First-principles data

monoclinic ZrO₂ (P2₁/c), pair made of a La substitutional on Zr and a Sc substitutional on Zr, charge -1, spin 1/2, about C1 symmetry, nucleus: Zr with 7 O at 2.02 to 2.37 Å, 2.09 Å from the atom with the most spin
functional: hybrid DFT (HSE06)
remark: this charge is never the stable one; the isotropic part lacks core polarization
⁹¹Zr anisotropic hyperfine coupling constant b (A∥ = a + 2b): -0.65 MHz